First-principles data

compound & case & functional & remark & lowest unoccupied energy level of the slab relative to vacuum after the reaction step and removal of any gaseous product [eV] \\
\hline
Si(111), with one H on each top Si atom & etch step (*Si)3Si• + CH3Cl(g) → (*Si)3SiCl + CH3(g) (the dangling bond taking Cl from CH3Cl), 1.15 nm² cell & HSE06-D3(BJ)//r2SCAN+rVV10 & its k-points omit Γ, so the gap may be too wide & -3.65 \\